{"compound": "Sc2Ir6B", "space_group": "Fm-3m", "method": "DFT-r2SCAN", "density [g/cm³]": 16.20, "energy above competing phases [meV/atom]": -116, "cohesive energy [eV/atom]": 7.16, "states at Fermi level [per eV per atom]": 0.39}
{"compound": "zircon-type LuVO4", "space_group": "I41/amd", "lab value": "density 6.23 g/cm³ (zircon type)", "method": "r2SCAN+rVV10", "density [g/cm³]": 6.35, "energy above competing phases [meV/atom]": -196, "cohesive energy [eV/atom]": 6.78}
{"compound": "ScTaC2", "space_group": "R-3m", "method": "DFT-r2SCAN", "density [g/cm³]": 8.87, "energy above competing phases [meV/atom]": -38, "cohesive energy [eV/atom]": 7.63, "states at Fermi level [per eV per atom]": 0.12}
{"compound": "SmCuW2O8", "space_group": "P-1", "method": "DFT-r2SCAN", "density [g/cm³]": 7.58, "energy above competing phases [meV/atom]": 20}
{"compound": "Li2Mg", "space_group": "C2/m", "method": "r2SCAN+rVV10", "density [g/cm³]": 1.03, "energy above competing phases [meV/atom]": 7, "cohesive energy [eV/atom]": 1.71, "states at Fermi level [per eV per atom]": 0.45}
{"compound": "tetragonal PbTiO3", "space_group": "P4mm", "lab value": "density 7.95 g/cm³ (tetragonal, single crystal, 293 K)", "method": "DFT-r2SCAN", "density [g/cm³]": 7.60, "energy above competing phases [meV/atom]": -28, "cohesive energy [eV/atom]": 5.73}
{"compound": "Co3Ga2", "space_group": "P4/mmm", "method": "DFT-r2SCAN", "density [g/cm³]": 9.06, "energy above competing phases [meV/atom]": 18, "cohesive energy [eV/atom]": 4.08, "states at Fermi level [per eV per atom]": 0.51}
{"compound": "ScFeSi", "space_group": "Pnma", "method": "DFT-PBEsol", "density [g/cm³]": 5.02, "energy above competing phases [meV/atom]": 0, "states at Fermi level [per eV per atom]": 1.09}